rhombohedral Cu2AlGaO4 (R-3m) / hybrid DFT (HSE06) / density: 5.705 g/cm³ / mean distance to the nearest neighbour: 1.881 Å / lattice constant a: 2.917 Å / lattice constant c: 34.10 Å / mean distance from the Cu site to its 2 nearest neighbours: 1.858 Å
In2AlSb2As (P3m1) / DFT (r2SCAN) / density: 5.134 g/cm³ / mean distance to the nearest neighbour: 2.657 Å / lattice constant a: 4.444 Å / lattice constant c: 21.75 Å / mean distance from the Sb site to its 4 nearest neighbours: 2.754 Å